Ba₄Zn₂PNAs₂ (space group Pm)
functional: DFT (r2SCAN)
ΔE_mix vs. P21/m Ba₂ZnNAs and P21/m Ba₂ZnPAs: 16.93 meV per atom